Compound  Symmetry  Theory  Result
rock-salt LaAs  Fm-3m  r²SCAN+rVV10  average QTAIM charge of La 1.68 e; average QTAIM charge of As -1.68 e
BaCu2Ag  R-3m  r2SCAN  average QTAIM charge of Ba 1.21 e; average QTAIM charge of Cu -0.34 e; average QTAIM charge of Ag -0.52 e
BaIr6In12  R-3m  r2SCAN  average QTAIM charge of Ba 1.33 e; average QTAIM charge of Ir -1.25 e; average QTAIM charge of In 0.52 e
NiRhNbO6  P42nm  r²SCAN+U  average QTAIM charge of Ni 1.43 e; average QTAIM charge of Rh 1.86 e; average QTAIM charge of Nb 2.89 e; average QTAIM charge of O -1.03 e
LaAgTe2  P21/c  r²SCAN+rVV10  average QTAIM charge of Ag 0.15 e; average QTAIM charge of La 1.74 e; average QTAIM charge of Te -0.94 e
BaAg2Te2Se6  P-1  r²SCAN+rVV10  average QTAIM charge of Ag 0.36 e; average QTAIM charge of Ba 1.45 e; average QTAIM charge of Te 0.80 e; average QTAIM charge of Se -0.63 e
PbGd2Si2S8  Cc  r2SCAN  average QTAIM charge of Pb 1.18 e; average QTAIM charge of Gd 1.99 e; average QTAIM charge of Si 2.72 e; average QTAIM charge of S -1.32 e
Sc3Ni8Ga4  Fm-3m  r2SCAN  average QTAIM charge of Sc 1.56 e; average QTAIM charge of Ni -0.50 e; average QTAIM charge of Ga -0.18 e
Sr4PtIn  C2/c  r2SCAN  average QTAIM charge of Sr 1.17 e; average QTAIM charge of Pt -2.04 e; average QTAIM charge of In -2.62 e
Cs3MnH6  Fm-3m  r2SCAN  average QTAIM charge of Cs 0.76 e; average QTAIM charge of Mn 1.20 e; average QTAIM charge of H -0.58 e
Ca3Mg2Au4  C2/m  r2SCAN  average QTAIM charge of Ca 1.42 e; average QTAIM charge of Mg 1.44 e; average QTAIM charge of Au -1.78 e
Nb6CoGa2  P-62m  r2SCAN  average QTAIM charge of Nb 0.63 e; average QTAIM charge of Co -1.50 e; average QTAIM charge of Ga -1.14 e
MgNiAu2  P4/mmm  r2SCAN  average QTAIM charge of Mg 1.63 e; average QTAIM charge of Ni 0.03 e; average QTAIM charge of Au -0.83 e
Y8GeAs4S3  R-3m  r2SCAN  average QTAIM charge of Y 1.80 e; average QTAIM charge of Ge -2.07 e; average QTAIM charge of As -1.90 e; average QTAIM charge of S -1.58 e
La4CoAg3  P4/mmm  r2SCAN  average QTAIM charge of La 1.23 e; average QTAIM charge of Co -1.25 e; average QTAIM charge of Ag -1.23 e
CsAgCl4  C2/c  r²SCAN+rVV10  average QTAIM charge of Cs 0.88 e; average QTAIM charge of Ag 0.94 e; average QTAIM charge of Cl -0.45 e
NiGaSi  P4/nmm  r2SCAN  average QTAIM charge of Ni -0.90 e; average QTAIM charge of Ga 0.34 e; average QTAIM charge of Si 0.56 e
Y17Mg11Pt8  Pmmm  r2SCAN  average QTAIM charge of Y 1.41 e; average QTAIM charge of Mg -0.15 e; average QTAIM charge of Pt -2.79 e
La2Pd4InAl3  P-4m2  r2SCAN  average QTAIM charge of La 1.58 e; average QTAIM charge of Pd -1.82 e; average QTAIM charge of In 0.12 e; average QTAIM charge of Al 1.33 e
Nb2RuB2  Immm  r2SCAN  average QTAIM charge of Nb 1.24 e; average QTAIM charge of Ru -0.72 e; average QTAIM charge of B -0.89 e
Li2Mn3SnO8  Cmc21  r²SCAN+U  average QTAIM charge of Li 0.90 e; average QTAIM charge of Mn 1.89 e; average QTAIM charge of Sn 2.56 e; average QTAIM charge of O -1.25 e
Ni4PdN  C2/c  r2SCAN  average QTAIM charge of Ni 0.36 e; average QTAIM charge of Pd -0.32 e; average QTAIM charge of N -1.13 e
SrCaFe2As2F2  P4mm  r2SCAN  average QTAIM charge of Sr 1.58 e; average QTAIM charge of Ca 1.60 e; average QTAIM charge of Fe 0.50 e; average QTAIM charge of As -1.23 e; average QTAIM charge of F -0.86 e
C13H9NO4  P-1  r²SCAN+rVV10  average QTAIM charge of C 0.18 e; average QTAIM charge of H 0.08 e; average QTAIM charge of O -0.84 e; average QTAIM charge of N 0.27 e